Computed values

PET-OMAD-S (machine-learned potential) gives a 2D sheet of SnGeSeTe an average in-plane Young's modulus of the sheet of 32.32 N/m.
DFT-PBE gives thortveitite (scandium disilicate) [C2/m, no. 12] (+1% biaxial strain in the (001) plane) an effective mass of electrons of 2.09 m0.
DFT (LDA) gives Nb2Mo2SSe7 [P3m1] (-0.8% uniaxial strain along [1-100]) an electronic density of states near the Fermi level (within about 0.4 eV) of 0.386 states/eV per atom.
rigid-ion Morse (force field) gives trigonal magnesium zinc oxide (MgZnO2) [P3m1, no. 156] (-1.5% uniaxial strain along [0001]) a strain energy Es of 0.505 meV/atom and an axial stress under uniaxial loading (tensile positive) of -0.861 GPa.